HSE06 run on CaLaS2F [P4/nmm] finished: calculated smallest direct gap = 1.003 eV